Computed values

formula & space group & case & theory & ΔE_sub [eV] \\
\hline
NaCdSb & P4/nmm, tetragonal & Cu replacing Cd (Cu_Cd), sublattice concentration 1/8 & PET-MAD-S 1.6 (machine-learned potential) & 0.63 \\
antifluorite Mg₂C & - & Nb replacing Mg (Nb_Mg), sublattice concentration 1/32 & r2SCAN & 2.00 \\